Simulation summary

[HSE06] α-SnSe (space group Pnma), +1.5% uniaxial strain along [100], other dimensions held (remark: doubtful: the k-points may have missed a band edge, or a crossing of bands): calculated band gap = 1.0 eV [experiment: unstrained SnSe (Pnma): band gap = 0.9 eV (approximate)]